CdZnS2 (P-4m2), on the lattice of CdZnSe2 / PET-OMAD-S (machine-learned potential) / lowest q = 0 optical phonon frequency ν_opt (minus sign if imaginary): 74.83 1/cm
trigonal ScBN2 (P-3m1, no. 164) / PET-OMat-S (machine-learned potential) / lowest q = 0 optical phonon frequency ν_opt (minus sign if imaginary): -667.2 1/cm
Zn3SeTe2 (Imm2) / DFT-LDA / lowest q = 0 optical phonon frequency ν_opt (minus sign if imaginary): 48.57 1/cm
Zr2IrRuNi2Si4 (C222) / PET-OMat-S (machine-learned potential) / lowest q = 0 optical phonon frequency ν_opt (minus sign if imaginary): 81.57 1/cm
tetragonal Ga3NAs2 (I-4m2, no. 119) / CHGNet 0.3.0+D3(BJ) (machine-learned potential) / lowest q = 0 optical phonon frequency ν_opt (minus sign if imaginary): 43.15 1/cm
hexagonal GaVC2 (P6_3mc, no. 186) / PET-OMAD-S (machine-learned potential) / lowest q = 0 optical phonon frequency ν_opt (minus sign if imaginary): 83.65 1/cm
tetragonal MoRu (P4/mmm, no. 123) / r²SCAN / lowest q = 0 optical phonon frequency ν_opt (minus sign if imaginary): 156.7 1/cm
CdHgTe2 (P-4m2), +1% biaxial strain in the (100) plane / Stillinger-Weber (force field) / lowest q = 0 optical phonon frequency ν_opt (minus sign if imaginary): 63.30 1/cm